Compound  Space group  Theory  θ_D from the mean sound velocity [K]
Ca₂HfVN₄  P2/m  GGA-PBEsol  676.0
ZrAl₂Ga  P4/mmm  GGA-PBEsol  427.2
Mg3HfZr5N3  Cm  PET-OMAD-S (machine-learned potential)  394.1
LiYTe₂  P4/mmm  vdW-DF-cx  248.9
NbWMo4  Cmm2  GGA-PBEsol  423.9
Hf2N2S  P63/mmc  GGA-PBEsol  393.2
LuHOSe  P21/m  GGA-PBEsol  266.3
Sc₂GeC  R3m  HSE  517.6
ZnAc₂O₄  I4/mmm  GGA-PBEsol  360.3
Ti₂V₂CN₃  Cmmm  GGA-PBEsol  933.7
Tl₂Li₃I₅  C2/m  MACE-MPA-0 (machine-learned potential)  108.4
Ba₂CuIrGe₆  Amm2  GGA-PBEsol  283.2
Lu2SiS  R-3m  GGA-PBEsol  275.2
Zn4SSeTe2  P-42m  GGA-PBEsol  257.1
Y₄As₃N  Pm-3m  vdW-DF2  375.4
MgCd₃Zn₂Se₆  P3m1  GGA-PBEsol  207.2
Nb₄Au  C2/m  GGA-PBEsol  296.9
CaB₂GeO₆  R-3  DFT-LDA  683.0
Ti₄Ga₃Si₅  Cm  GGA-PBEsol  585.2
Hf₂TaNi  P4/mmm  GGA-PBEsol  236.0
Ba₅Bi₂OSe  P4/mmm  GGA-PBEsol  183.5
VPd2Au  P4/mmm  GGA-PBEsol  308.9
KMg2BO3Br2  R32  GGA-PBEsol  263.6
Sc₄Bi₃Te  Cmmm  HSE  253.8
Sr3BeN2O  P4/mmm  GGA-PBEsol  371.2
La₂AsTe  P4/mmm  GGA-PBEsol  248.4
HfCu  P4/nmm  HSE  291.9
SrCuBi  P-6m2  GGA-PBEsol  210.7
GaAlS₃  R32  r²SCAN  458.4
Rb₂NbSeCl₅  I4mm  optB88-vdW  184.1
MnCo  P-6m2  GGA-PBEsol  634.9
Mg₄CdTe₅  I-4m2  r²SCAN  188.8